We ran r²SCAN+D3(BJ) on ordered ReSe0.75Te1.25 in Pm, no. 6 and found that its electronic DOS in a window of about ±0.4 eV centered on the Fermi energy is 0.494 states/eV per atom. We ran optB88-vdW on AuBS2 in Pmc21, no. 26 and found that its electronic DOS in a window of about ±0.4 eV centered on the Fermi energy is 0.171 states/eV per atom. When Hf4S5SeTe2 in P3m1, no. 156 (at 2 gigapascals) is calculated with PBE+D3(BJ), the electronic DOS in a window of about ±0.4 eV centered on the Fermi energy is 0.434 states/eV per atom. When HfCo6Ge6 in P6/mmm, no. 191 is calculated with r²SCAN, the electronic DOS in a window of about ±0.4 eV centered on the Fermi energy is 0.562 states/eV per atom. When TaCo4Al in P-3m1, no. 164 (NM calculation) is calculated with r²SCAN, the electronic DOS in a window of about ±0.4 eV centered on the Fermi energy is 1.259 states/eV per atom. We ran rVV10 on Ta2Mo2SeTe7 in Pm, no. 6 and found that its electronic DOS in a window of about ±0.4 eV centered on the Fermi energy is 0.487 states/eV per atom. When ordered Sn0.125Ge0.625Si0.25 in P3m1, no. 156 (P3m1 configuration, 40% heteroatomic pairs) is calculated with GFN1-xTB (tight binding), the electronic DOS in a window of about ±0.4 eV centered on the Fermi energy is 0.127 states/eV per atom and the total energy with respect to the P3m1 configuration with 20% unlike-atom pairs is 3.808 meV/atom. We ran LDA on Nb2TiWS8 in Cm, no. 8 and found that its electronic DOS in a window of about ±0.4 eV centered on the Fermi energy is 0.373 states/eV per atom. When FePt2Ni in Cmmm, no. 65 (biaxially strained by -1% in the (001) plane) is calculated with GGA-PBE, the electronic DOS in a window of about ±0.4 eV centered on the Fermi energy is 1.122 states/eV per atom and the largest atomic spin magnetic moment is 3.054 Bohr magnetons. When RuNi3Si8 in P4/mmm, no. 123 is calculated with TPSS (remark: doubtful), the electronic DOS in a window of about ±0.4 eV centered on the Fermi energy is 0.248 states/eV per atom. We ran GGA-PBEsol on TaWTi2N4 in P3m1, no. 156 (+2.4% [0001] uniaxial strain, lateral dimensions fixed) and found that its electronic DOS in a window of about ±0.4 eV centered on the Fermi energy is 0.409 states/eV per atom, its elastic strain energy is 11.99 meV/atom and its σ (uniaxial, tension positive) is 16.53 GPa. When PdNiAg2 in Pmmm, no. 47 (magnetic moments reversed on every other (010) plane) is calculated with GGA-PBEsol (remark: doubtful), the electronic DOS in a window of about ±0.4 eV centered on the Fermi energy is 0.965 states/eV per atom. We ran rev-vdW-DF2 on oP10-chromium tetraboride and found that its electronic DOS in a window of about ±0.4 eV centered on the Fermi energy is 0.125 states/eV per atom. We ran GGA-PBEsol on ordered Sn0.25Si0.25Ge0.5 in P31m, no. 157 and found that its electronic DOS in a window of about ±0.4 eV centered on the Fermi energy is 0.098 states/eV per atom. When VW4GeSi9 in I4mm, no. 107 is calculated with vdW-DF-cx, the electronic DOS in a window of about ±0.4 eV centered on the Fermi energy is 0.221 states/eV per atom. When SrLaCuO4 in Cmmm (-0.8% biaxial strain in the (001) plane) is calculated with r²SCAN, the electronic DOS in a window of about ±0.4 eV centered on the Fermi energy is 0.252 states/eV per atom, the elastic strain energy is 1.373 meV/atom and the mean in-plane stress (negative in compression) is -1.944 GPa.